Simulation summary

crystal	symmetry	case	theory	result
cubic GaAgFr2F6	Fm-3m	+1.5% biaxial strain in the (111) plane	HSE06	theoretical smallest direct gap 4.853 eV; energy relative to the unstrained cell 1.668 meV/atom; mean in-plane stress, positive in tension 0.960 GPa
triclinic CsSiSe3	P-1	-	PET-OMat-S+D3(BJ) (machine-learned potential)	volume 31.7 Å³ per atom